Computed values

| Crystal | Case | Functional | Remark | E(+1/0) − EV, with EV of Si [eV] |
|---|---|---|---|---|
| P on Si's site with added H near the SiO2/Si(001) interface, model 3 | at a depth of 7.7 Å in the Si from interface 1 | r2SCAN | one site in one model; one charge is only metastable; the passivant doesn't stay bonded at the defect; the same calculation in HSE06 missed its lab check | -0.01 |